According to r2SCAN, Hf4ZnC2P in P-6m2, no. 187 has a minimum Hf–C interatomic distance of 2.29 angstrom, a minimum Hf–P interatomic distance of 2.62 angstrom and a minimum Hf–Zn interatomic distance of 2.94 angstrom. At the r2SCAN level, Th2AmO6 in P-3m1, no. 164 shows a minimum Am–O interatomic distance of 2.28 angstrom and a minimum Th–O interatomic distance of 2.37 angstrom. At the r2SCAN level, Zr4Cu2C in Fd-3m, no. 227 shows a minimum Zr–C interatomic distance of 2.30 angstrom and a minimum Zr–Cu interatomic distance of 2.67 angstrom. According to r2SCAN, Ba6Au3Zn in P2_1/m, no. 11 has a distance between nearest gold atoms of 2.98 angstrom, a minimum Ba–Au interatomic distance of 3.24 angstrom and a minimum Au–Zn interatomic distance of 3.26 angstrom. According to r2SCAN, Ca4Ag3Ga in Pmm2 has a minimum Ag–Ga interatomic distance of 2.79 angstrom, a distance between nearest silver atoms of 2.85 angstrom, a minimum Ca–Ag interatomic distance of 3.08 angstrom and a minimum Ca–Ga interatomic distance of 3.12 angstrom. At the r2SCAN level, ScNb2Ru5B2 in Cmmm shows a minimum Ru–B interatomic distance of 2.19 angstrom, a minimum Nb–Ru interatomic distance of 2.63 angstrom, a minimum Sc–B interatomic distance of 2.68 angstrom and a minimum Nb–B interatomic distance of 2.72 angstrom. According to r2SCAN+rVV10, C18H9BBrF2N3 in P-1, no. 2 has a minimum C–H interatomic distance of 1.08 angstrom, a minimum C–N interatomic distance of 1.16 angstrom, a distance between nearest carbon atoms of 1.37 angstrom, a minimum B–F interatomic distance of 1.38 angstrom and a minimum C–Br interatomic distance of 1.90 angstrom. According to r2SCAN, La(SH)3 in P6_3/m, no. 176 has a minimum H–S interatomic distance of 1.34 angstrom and a minimum La–S interatomic distance of 3.04 angstrom. At the r2SCAN level, Sc3MgZr4 in P-1, no. 2 shows a minimum Sc–Zr interatomic distance of 3.00 angstrom, a distance between nearest zirconium atoms of 3.04 angstrom, a minimum Sc–Mg interatomic distance of 3.10 angstrom and a distance between nearest scandium atoms of 3.13 angstrom. At the r2SCAN+rVV10 level, Cs2ReBrCl5 in I4mm, no. 107 shows a minimum Re–Cl interatomic distance of 2.37 angstrom, a minimum Re–Br interatomic distance of 2.52 angstrom and a minimum Cs–Cl interatomic distance of 3.62 angstrom. According to r2SCAN, Pd5SnSi in P4/mmm, no. 123 has a minimum Pd–Si interatomic distance of 2.44 angstrom and a minimum Pd–Sn interatomic distance of 2.81 angstrom. According to r2SCAN, L10 PdZn in P4/mmm has a minimum Pd–Zn interatomic distance of 2.64 angstrom.